Computed values

According to r²SCAN+U, with HSE06's ε∞, triclinic Ni3MgB4O10 (#1) has a largest g33 over all crystal orientations of 15.4 mV m/N, a maximum thickness-mode coupling k_t² for longitudinal bulk acoustic waves of 0.2 %, a max. thickness-shear k² of 0.2 % and a maximum energy harvesting figure of merit e31,f²/ε of 0.5 GPa.